Computed values

HISS run on O dangling bond (backed by one Si) with added OH near the interface of SiO2 on Si0.75Ge0.25(001) strained to Si, 5.4 Å into the amorphous SiO2 from interface 1 (remark: one site in one model; the site was built around H, so may be tight; a lower structure may be missing; not checked against measurements) finished: binding energy (positive if bound) relative to a free OH radical (Fermi level at the VBM of Si0.75Ge0.25) = 1.88 eV, binding energy (positive if bound) relative to a free OH radical (Fermi level at mid-gap of Si0.75Ge0.25) = 1.29 eV, binding energy (positive if bound) relative to a free OH radical (Fermi level at the CBM of Si0.75Ge0.25) = 0.70 eV
ωB97X-D3(BJ) run on the product complex of the gas-phase protolysis Nb(N(CH3)2)5 + HCOOH → Nb(N(CH3)2)4(HCOO) + HN(CH3)2, singlet finished: H-N distance (bond that the reaction forms) = 1.03 Å, H-N Mayer bond order (bond that the reaction forms) = 0.90
PBEsol on HSE06 geometries run on HfO2 in Pca21, H interstitial paired with an Al dopant on a Hf site, charge +1, spin 1/2, about C1 symmetry, nucleus: Hf with 7 O at 2.08 to 2.28 Å, 3.46 Å from the atom with the most spin (remark: a lower, rearranged state exists; the electron may be partly the host's own) finished: net spin on the atom (in its Voronoi cell) = -0.002 electrons
r²SCAN molecular dynamics run on Cl-exchanged β-Si3N4(0001) (6.0 NH2 and 6.0 NH per nm², 6.0 NH2→Cl exchanges per nm²), one impact of a neutral 50 eV Ar atom, incident along the normal, on a line that passes 0.08 Å from H 0.7 Å above the top and 0.49 Å from N 0.1 Å below the top, slab at 0 K (remark: one trajectory, not a mean) finished: kinetic energy of the atoms that stay (at the run's end, after 266 fs) = 6.30 eV, gain in potential energy (at the run's end, after 266 fs) = 18.50 eV, energy carried off by the damping that stands for the surrounding solid (at the run's end, after 266 fs) = 16.75 eV
one-shot HSE06 on r²SCAN+rVV10 orbitals and geometries run on freestanding GaN thin film with (100) surfaces and 8 cation layers derived from the Fm-3m rocksalt structure, 2×2 cell, with 2 H2O taken up on each face per 36 Å² cell (remark: not checked against measurements; it may have no barrier to the lower form; sensitive to the arrangement of H; only metastable; the k-mesh can miss a band edge) finished: ionisation energy (mean of both faces) = 2.04 eV, electron affinity (mean of both faces) = 0.83 eV, theoretical band gap (counting any surface states) = 1.22 eV
r²SCAN+rVV10//rev-vdW-DF2 run on the reaction HCHO* → HCO* + H* on Mo(110) precovered with 6.2 I per nm², 1.12 nm² cell (remark: the same calculation in rev-vdW-DF2 missed its lab check on clean surfaces' barriers) finished: activation barrier from the adsorbed reactant = 0.38 eV, reverse activation barrier from the separately adsorbed products = 1.10 eV, energy of the transition state less that on the clean surface, both relative to the gas = 1.01 eV
r2SCAN run on antipolar orthorhombic (Pbca) HfO2 with Ba on 3.12% of the cation sites and Ta on 6.25% of the cation sites, stress-free, one quasi-random Hf29Ta2BaO64 cell (remark: not checked against measurements) finished: shortest edge of the pseudocubic cell = 5.024 Å, middle edge of the pseudocubic cell = 5.084 Å, longest edge of the pseudocubic cell = 5.245 Å
ωB97M-V with measured sublimation enthalpies and rev-vdW-DF2's formation energy of the solid run on the reaction Ti(N(CH3)2)3Cp(g) + 2 SiH4(g) → TiSi2(s) + C2H4(g) + 3 HCN(g) + 6 CH4(g) (remark: this method missed its lab check) finished: reaction enthalpy at 298 K = -0.97 eV
HSE06 on r²SCAN+rVV10 geometries run on wurtzite-structure ZnO containing 8.33 at.% sodium and 8.33 at.% aluminum relative to total cations, stress-free, one quasi-random Zn40Na4Al4O48 cell, lowest unconstrained path found for polarization reversal in 48 formula units (remark: not checked against measurements) finished: switching barrier = 43.1 meV per formula unit
r²SCAN+rVV10//rev-vdW-DF2 run on reaction Mo(C6H6)2* → Mo(cyclo[CCHCHCHCHCH])(C6H6)* + H* on Si-terminated tetragonal MoSi2(112) precovered with 4.8 I per nm², 1.65 nm² cell (remark: the same calculation in rev-vdW-DF2 missed its lab check on clean surfaces' barriers; the surface itself rearranges; the layer rearranges into a higher form than its reference, and a lower one may exist; any barrier to entering the layer is left out; only an estimate, as no saddle converged) finished: energy of the transition state relative to the gas-phase reactant = -0.27 eV
HSE06 run on AlN, Li dopant on an Al site (remark: a charge may not be stable; the host's gap may be too narrow) finished: transition level above valence band (+4/+1) = 0.18 eV, transition level below conduction band (+4/+1) = 5.42 eV
harmonic transition-state theory on RPBE//rev-vdW-DF2 run on CH3CHCH2* → CH2CHCH2* + H* elementary reaction on Si-terminated PtSi ((011) facet, axes b < a < c) with an Si precoverage of 15.8 per nm², 1.58 nm² cell (remark: the surface itself rearranges; the layer rearranges into a lower form than its reference; an adsorbed state may be short-lived; the barrier may be too high, as the path starts above the reactants' lowest state; the search may have missed a lower arrangement of the layer) finished: log10 of the backward rate constant in s⁻¹ (300 °C, per site at unit coverages) = 2.3